DFT results

When the Hf_Al-V_Al associate in corundum (Al₂O₃) (charge -3, spin 1/2, about C1 symmetry, nucleus: Hf with 6 O at 1.91 to 2.26 Å, part of the defect and with the most spin) is calculated with PBEsol on HSE06 geometries, the spin density integrated over the atom's Voronoi cell is 0.591 electrons. When an O atom (bonded to 1 In and 2 Zn; 2.97 Å from the defect) at interstitial H (charge -1; as H on metal; nearest metals Zn at 1.6 Å, Zn at 1.7 Å, Zn at 2.8 Å, Zn at 3.1 Å and Zn at 3.2 Å) in amorphous oxide of In and Zn in the atomic ratio 1:3 is calculated with HSE06 on r2SCAN geometries (remark: such values missed their lab check; a learned potential made the glass; usually not the lowest form at this charge; includes a lasting rearrangement of the glass), the NQCC C_Q for ¹⁷O is 4.19 MHz.